Simulation summary

Task: estimate the MACE-MPA-0 (machine-learned potential) result for Fe3NiB4 [Cm].
Answer: Voigt–Reuss–Hill shear modulus 141.5 GPa and VRH Young's modulus 353.0 GPa

Q: What does PET-OMAD-S (machine-learned potential) give for Sc3C2I [P-3m1]?
A: The Voigt–Reuss–Hill shear modulus is 73.51 GPa, the VRH Young's modulus is 175.9 GPa, the elastic stiffness constant C11 is 219.6 GPa, the elastic stiffness constant C12 is 45.33 GPa, the elastic stiffness constant C13 is 43.17 GPa and the elastic stiffness constant C33 is 173.2 GPa.